With r2SCAN, we obtain for K6Li4Ba5Mg5H30 (R-3m, No. 166) a net magnetization of 0.00 μ_B/atom.

With r2SCAN, we obtain for Sc8Ti13C19 (P3, No. 143) a ρ_calc of 4.28 g/cc, an atomisation energy per atom of 6.71 eV atom⁻¹ and a density of states at the Fermi level of 0.261 per eV per atom.

With r2SCAN, we obtain for the (11-21) surface of TbPdTl (P-62m) a specific surface energy of 1.03 J/m².

Calculations on GeSi3As (P-3m1, No. 164) with r²SCAN+D4 yield an E_form of 0.03 eV atom⁻¹.

Calculations on the (100) surface of Ga7AlAs8 (F-43m) with r²SCAN+rVV10 yield a specific surface energy of 1.11 J/m².

With r2SCAN, we obtain for NiCuBi6 (Pmn2_1, No. 31) a ρ_calc of 10.10 g/cc, a signed distance to the hull of all other phases (positive above) of 89 meV atom⁻¹, an atomisation energy per atom of 2.69 eV atom⁻¹ and a density of states at the Fermi level of 0.30 per eV per atom.

With r²SCAN+rVV10, we obtain for Na3Ga3SiSe8 (P422, No. 89) a compression modulus of 26 GPa.

Calculations on Na2NiN (P-3m1) with r2SCAN yield a shear modulus of elasticity of 29 GPa and a modulus of elasticity of 74 GPa.